{"formula": "scheelite-type LiScF4", "case": "(0 0 1)-oriented surface, thickness t = 7.5 Å", "xc": "DFT-LDA", "calculated band gap [eV]": 6.0}
{"formula": "Li2PdI6", "sg": "P-31m", "case": "sheet, 1 layer", "xc": "r2SCAN+D3(BJ)", "calculated band gap [eV]": 0.9}
{"formula": "Si4C3Ge", "sg": "Pmc21", "xc": "DFT-LDA", "calculated band gap [eV]": 0.5}
{"formula": "NaFeGe2O6", "sg": "C2/c", "case": "(0 0 1)-oriented surface, thickness t = 10.5 Å", "xc": "r2SCAN meta-GGA", "remark": "not the ground state; doubtful", "calculated band gap [eV]": 0.3}
{"formula": "As2Se3", "sg": "P-3m1", "case": "isolated sheet, 3L", "experiment": "bulk As2Se3 (amorphous): optical gap 1.76 eV (298 K, Tauc gap)", "xc": "MS1", "remark": "doubtful: the k-points may have missed a band edge, or a crossing of bands", "calculated band gap [eV]": 0.8}
{"formula": "Ag2HgSiOTe2Se", "sg": "Cm", "xc": "BEEF-vdW", "calculated band gap [eV]": 0.4}
{"formula": "BiSbS3", "sg": "C2/m", "xc": "N12-SX", "calculated band gap [eV]": 1.7}
{"formula": "InGaSe3", "sg": "Cc", "case": "(0 1 0)-oriented surface, thickness t = 11.9 Å", "xc": "SOGGA", "calculated band gap [eV]": 1.2}
{"formula": "SrCuAsF", "sg": "P4/nmm", "case": "(1 0 1)-oriented surface, thickness t = 11.0 Å", "xc": "GGA-PBEsol", "calculated band gap [eV]": 0.0}
{"formula": "RbKCaH4", "sg": "I4mm", "case": "(1 0 0)-oriented surface, thickness t = 8.8 Å", "xc": "HSE06 hybrid DFT", "calculated band gap [eV]": 4.0}
{"formula": "ordered In0.4Al0.6P0.8Sb0.2", "sg": "R3m", "case": "(11-20)-oriented surface, thickness t = 8.2 Å", "xc": "DFT-LDA", "calculated band gap [eV]": 1.0}
{"formula": "LaSn", "sg": "P21/m", "xc": "HSE06 hybrid DFT", "calculated band gap [eV]": 0.0}